Simulation summary

Within DFT (r2SCAN), a (1 0 1̄)-oriented surface of BaP₂ in #14 is found to have a surface energy of 0.61 J/m².
A (0 1 0)-oriented surface of Al₁₁Sc₁₂BiN₂₄ in #6 was studied in DFT (r2SCAN), where its surface energy equals 1.32 J/m².
A (101̄2)-oriented surface of Mg₅Sr in #194 was studied in DFT (r2SCAN), where its surface energy equals 0.67 J/m².
Within DFT (r2SCAN), the (11-21) surface of Hf6RuPb2 in P-62m is found to have a surface energy of 1.64 J/m².